Simulation summary

With DFT-r2SCAN, we obtain for an O atom (bonded to 2 In and 1 Ga; 3.44 Å from the defect) at an O vacancy (charge 0; the missing O was bonded to 2 In and 1 Ga; nearest metals Ga at 1.6 Å, In at 2.2 Å, In at 2.6 Å, Ga at 3.0 Å and In at 3.6 Å) in amorphous In-Ga-O with In:Ga = 3:1 (remark: not checked against measurements; a learned potential made the glass; with the core hole its sign may differ) an O 1s binding energy shift in the initial-state approximation, relative to the O mean in the pristine film of 0.18 eV and an initial-state chemical shift of the O 1s XPS binding energy from the same atom's defect-free value of -0.02 eV.